DFT results

Within r2SCAN+rVV10, IrB26N27 in Cm is found to have a bulk modulus of 141 GPa.

Sb3Se2 in C2/m was studied in r2SCAN+D4, where its shear modulus equals 14 GPa and its Young's modulus equals 36 GPa.

Within GGA-PBEsol, the (221) surface of NZr4 in Cmce, orthorhombic is found to have a work function of 3.79 eV.

Within DFT-LDA, C3O2Y8 in C2/m, monoclinic is found to have a density of 5.36 g/cm³, an energy above competing phases of 27 meV/atom and a states at Fermi level of 0.66 per eV per atom.

Within r²SCAN, Pt3U in P63/mmc, hexagonal is found to have a formation energy of -0.88 eV per atom.

Within r2SCAN+rVV10, InSbTe3 in Pnma, orthorhombic is found to have a magnetic moment of 0.00 μB per atom.

GaHo3O6 in Cmc21, orthorhombic was studied in r²SCAN, where its electronic permittivity by r2SCAN equals 3.87.

The (11-22) surface of NSn3Zr5 in P63/mcm, hexagonal was studied in RPBE, where its adsorption energy of O by RPBE equals -2.672 eV.

Within r²SCAN, a neutral Rh vacancy (V(Rh)) in AcRh3Sn2 in P6/mmm, hexagonal (Rh-rich conditions) is found to have a formation energy of 1.63 eV.

Within r²SCAN, CaCu5-type Ir5Th is found to have a magnetic moment of 0.00 μB per atom.

HfSeI in P42/mmc was studied in r²SCAN, where its volume equals 27.9 Å³ per atom.

The (211) surface of CsCl-type SrTe in Pm-3m, cubic was studied in r2SCAN+rVV10, where its surface energy equals 0.49 J/m².